bare a-InGaZnO4, surface Ga atom (bonded to 5 O; 4.1 Å below the adsorbate-free surface's top heavy atom) beside reacted GaMe3 (split into C2H6Ga (on O) and CH3 (on Ga)), coverage 0.86 per nm² by PBEsol ΔSCF on r2SCAN+rVV10 geometries (remark: its lab check passed, but had no case like this; one small patch, and a learned potential made the glass; its calibration, in a metal, may not carry over; other products may be lower) → Ga 2p3/2 binding energy (referenced to the vacuum level of the adsorbate-free surface, calibrated to one measured line) 1122.95 eV